DFT results

Y5Ru2Ga in Fmmm, Zn(Ga) center, 1/4 substitution / r2SCAN / a-axis length: 10.78 Å / b-axis lattice constant: 10.78 Å / c-axis lattice parameter: 13.44 Å / average distance from the dopant site to its 10 nearest neighbors: 3.269 Å / relative change in mean atomic volume: -0.141 %
MgZn2S2Se in Imm2 / HSE06 / theoretical min. direct gap: 3.174 eV
YAuSi in P-6m2, (11-20) surface, 10.7 Å film / r2SCAN / vacuum work function: 4.16 eV
Na2CdSnCl6 in R3, Cd(Na)^0 center (site 2 of 2), 30-atom supercell / MS0 / total spin magnetic moment of the cell: 1 μ_B / maximum local spin moment: 0.358 μ_B
Pb3Sn3SSe5 in P3m1 / HSE06 / theoretical largest gap near EF: 0.427 eV / theoretical HOMO-LUMO gap: 0.427 eV
MgSc5Pt4 in P4/mmm, (101) surface, 9.8 Å film / HSE06 / vacuum work function: 3.79 eV
Sc2ZrGa2, (101) film, about 12 Å thick (on the ordered crystal's own axes), with Sn for the outermost Ga / r2SCAN / vacuum work function: 3.44 eV
IrPTe in P213 / PBEsol / directional harmonic mean hole mass ⟨1/mh*⟩⁻¹: 0.342 m_e / Voigt–Reuss–Hill shear modulus: 107.3 GPa / Young's modulus (Voigt–Reuss–Hill average): 267.2 GPa / second-order elastic constant C11: 363.2 GPa / second-order elastic constant C12: 80.27 GPa
YRuPbSi in P21/m / PBEsol+DMFT / largest screened d-shell local moment in the paramagnetic phase: 0.040 μ_B / maximum short-time (τ = 0) d-shell moment: 1.439 μ_B / quasiparticle mass enhancement: 1.049
Rh2Pd13 in P-1 / r2SCAN / DOS spin polarization near EF: -37.95 % / maximum local spin moment: 1.447 μ_B
Zn4Al3 in P63/m, (0001) surface, 11.5 Å film / PBEsol / vacuum work function: 4.05 eV
Hf3VS4Se4 in Pm, P substituting for Se (site 3 of 4), 25% P / PBEsol+SOC / average DOS within approximately ±0.4 eV of the Fermi level: 0.294 states/eV per atom / total spin magnetic moment of the cell: 0.166 μ_B / maximum local spin moment: 0.205 μ_B / largest single-atom μ_orb (magnitude): 0.001 μ_B